{"formula": "cleavage of hydrogen from surface-bound CH3NH2, with CH3NH and H both staying adsorbed, on C54-TiSi2(111) terminated by silicon", "xc": "rev-vdW-DF2", "remark": "this method missed its lab check", "intrinsic activation energy of the surface step, from the adsorbed reactant [eV]": 0.81, "apparent activation energy relative to the gas-phase reactant [eV]": -0.05}
{"formula": "cleavage of hydrogen from surface-bound CNH, with CN and H both staying adsorbed, on tetragonal WSi2(112) terminated by silicon", "xc": "r²SCAN+rVV10//rev-vdW-DF2", "remark": "the same calculation in rev-vdW-DF2 missed its lab check; the surface itself rearranges", "intrinsic activation energy of the surface step, from the adsorbed reactant [eV]": 1.24}
{"formula": "the reaction SiHF* → SiF* + H* on Mo(111)", "xc": "RPBE//rev-vdW-DF2", "intrinsic activation energy of the surface step, from the adsorbed reactant [eV]": 0.15}
{"formula": "the reaction MoOBr4* → MoOBr3* + Br* on Si-terminated tetragonal MoSi2(112)", "xc": "r²SCAN+rVV10//rev-vdW-DF2", "remark": "the same calculation in rev-vdW-DF2 missed its lab check; the surface itself rearranges; further bonds break past the saddle", "intrinsic activation energy of the surface step, from the adsorbed reactant [eV]": 0.15}
{"formula": "surface step cyclo[CH(SiI3)CHCHCHCH]* → (Cp)* + SiI3* on the Ru/Si-terminated CsCl-type RuSi(110) surface", "xc": "rev-vdW-DF2", "remark": "this method missed its lab check", "intrinsic activation energy of the surface step, from the adsorbed reactant [eV]": 0.67, "apparent activation energy relative to the gas-phase reactant [eV]": -0.93}
{"formula": "scission of AlH(CH3)F* into AlH(CH3)* and F* on γ-TiAl(110) terminated by Al", "xc": "rev-vdW-DF2", "remark": "this method missed its lab check", "intrinsic activation energy of the surface step, from the adsorbed reactant [eV]": 0.50, "apparent activation energy relative to the gas-phase reactant [eV]": -1.36}
{"formula": "scission of CH3NHCH* into CH3NHC* and H* on Si-terminated MnP-type RhSi(011) (cell axes ordered b < a < c)", "xc": "RPBE//rev-vdW-DF2", "intrinsic activation energy of the surface step, from the adsorbed reactant [eV]": 1.53}
{"formula": "reaction Al(CH3CH(CH2)CH3)(N(CH3)2)* → Al(CH3CH(CH2)CH3)* + N(CH3)2* on Al/Sc-terminated Al3Sc(111)", "xc": "rev-vdW-DF2", "remark": "this method missed its lab check", "intrinsic activation energy of the surface step, from the adsorbed reactant [eV]": 0.73}